Calculated properties

## α-MoO3 (010), clean surface, ligand transfer O* + CF4 → O-CF3* + F*, which hands F to a top Mo atom (originally bonded to 6 O), cell area 1.29 nm²
r²SCAN+rVV10 results
remark: the slab may be too thin
F-Mo distance at the transition state (a bond that the reaction forms): 2.07 Å
C-O distance at the transition state (a bond that the reaction forms): 2.22 Å
C-F distance at the transition state (a bond that the reaction breaks): 2.18 Å
lower bound on the transition state's imaginary frequency: 320 cm-1